Calculated properties

Task: estimate the r²SCAN+rVV10 result for cesium tin chloride [R3m].
Answer: formation enthalpy -1.7 eV/atom

Q: What does DFT (PBEsol) give for CdNbBr₆ [P312]?
A: The frontier d-band width W is 0.66 eV, the largest hopping integral in the frontier d bands is 0.106 eV and the variation in orbital energy among the frontier d orbitals is 0.02 eV.

Q: What does DFT (r2SCAN) give for KAu₄Ga [Cmcm]?
A: The magnetization M is 0.0 μB per atom.

Q: What does DFT (r2SCAN) give for pyrite-type ZnSe2 [Pa-3]?
A: The magnetization M is 0.0 μB per atom.

Q: What does r²SCAN+rVV10 give for ScCoC2 [P4/nmm]?
A: The theoretical density is 5.35 g/cm^3, the formation energy with respect to competing phases is 2 meV per atom, the cohesive energy is 6.53 eV/atom and the D(EF) is 0.11 per eV per atom.

Task: estimate the hybrid DFT (HSE06) result for BaCdAsF [P4/nmm].
Answer: computed lowest direct bandgap 1.65 eV

Task: estimate the DFT (r2SCAN) result for baddeleyite-type niobium oxynitride.
Answer: formation enthalpy -2.0 eV/atom

Task: estimate the DFT (r2SCAN) result for SrPd2Hg [P63/mmc] (no spin).
Answer: theoretical density 8.95 g/cm^3, cohesive energy 3.17 eV/atom and D(EF) 0.32 per eV per atom

Task: estimate the DFT (r2SCAN) result for Sm2ZrS5 [Pnma].
Answer: formation enthalpy -2.2 eV/atom

Task: estimate the r²SCAN+rVV10 result for Ba5Ga4Se10 [Fmm2].
Answer: magnetization M 0.0 μB per atom

Q: What does r²SCAN+rVV10 give for Bi2SeS2 [R-3m]?
A: The theoretical density is 6.86 g/cm^3, the formation energy with respect to competing phases is 42 meV per atom and the cohesive energy is 3.20 eV/atom.

Q: What does DFT (r2SCAN) give for NaLa2MnS5 [I4/mcm]?
A: The largest local moment is 3.55 μB, the saturation magnetization is 0.21 T, the absolute value of the spin polarization at EF is 100 % and the E(lowest non-FM order) − E(FM) is 7 meV per magnetic atom.

Q: What does DFT (r2SCAN) give for IrBi2 [P-31m]?
A: The formation enthalpy is 0.0 eV/atom.

Q: What does hybrid DFT (HSE06) give for TlYTe₂ [R-3m]?
A: The computed Eg is 1.0 eV.

Q: What does DFT (PBEsol) give for Li3Mg2Cr3O8 [F222]?
A: The volume per atom is 9 Å³/atom.

Task: estimate the DFT (r2SCAN) result for KCr₂SbO₆ [P6₃22].
Answer: formation enthalpy -2.1 eV/atom

Q: What does DFT (PBE) give for Ta₉W₅Rh₂ [I4/mmm]?
A: The formation enthalpy is -0.2 eV/atom.

Q: What does DFT (r2SCAN) give for strontium zinc tungstate [C2/m]?
A: The magnetization M is 0.0 μB per atom.

Task: estimate the DFT (LDA) result for Cs₂KScCl₆ [Fm-3m].
Answer: volume per atom 29 Å³/atom

Q: What does PBEsol+DMFT at 600 K give for Cs2CrS2 [Ibam] (double counting: following, kelvin: 600)?
A: The magnetic-ion share of the DOS at whichever edge of that gap has the smaller share is 0.0 %.

Task: estimate the DFT (r2SCAN) result for ThNb₄C₅ [C2/m].
Answer: formation enthalpy -0.5 eV/atom

Q: What does DFT (r2SCAN) give for lithium orthoniobate [Cmcm]?
A: The formation enthalpy is -2.6 eV/atom.

Q: What does DFT (r2SCAN) give for CsMo₂Cl₇ [P2₁/m]?
A: The theoretical density is 3.33 g/cm^3 and the cohesive energy is 3.53 eV/atom.

Task: estimate the r²SCAN+rVV10 result for LiMnSb [P4₂22].
Answer: computed lowest direct bandgap 0.99 eV